Simulation summary

formula	symmetry	method	result
α-MoHg2O4	-	r2SCAN+D4	sliding energy barrier 26.11 meV Å⁻²; sliding barrier ΔE_slide (larger value if there are two inequivalent gaps) 26.11 meV Å⁻²
CaF	P4/nmm, no. 129	vdW-DF3-opt2	sliding energy barrier 12.72 meV Å⁻²; sliding barrier ΔE_slide (larger value if there are two inequivalent gaps) 12.72 meV Å⁻²
ScSI	Pmmn, no. 59	r2SCAN+D4	sliding energy barrier 3.26 meV Å⁻²
GeP2	P-42_1m, no. 113	r2SCAN+rVV10	sliding energy barrier 15.37 meV Å⁻²
GdSbBr6	R3, no. 146	r2SCAN+rVV10	sliding energy barrier 1.09 meV Å⁻²
BNH2	R3m, no. 160	r2SCAN+rVV10	sliding energy barrier 1.78 meV Å⁻²; sliding barrier ΔE_slide (larger value if there are two inequivalent gaps) 1.78 meV Å⁻²